Formula; Case; Method; Remark; Atomic s spin population ρs in the PAW sphere [electrons]; np↑ − np↓ within the atomic PAW sphere [electrons]; Spin-up minus spin-down d occupation in the atom's PAW sphere [electrons]
low-density amorphous InGaZnO4 (5.24 g/cm³); "In atom (neighbours O at 2.01, 2.05, 2.18 and 2.28 Å; nearest metal Ga at 2.94 Å; 5.08 Å from the defect) at an O vacancy holding one H (charge 0; as H on metal; the missing O was bonded to 2 Ga and 1 Zn; nearest metals Ga at 1.7 Å, Zn at 2.0 Å, Ga at 2.3 Å, Zn at 3.0 Å and Zn at 3.4 Å)"; HSE06 on r²SCAN geometries; "a learned potential made the glass; it may ionize in a larger cell; this form is never the stable one in HSE06"; 0.059; 0.055; 0.021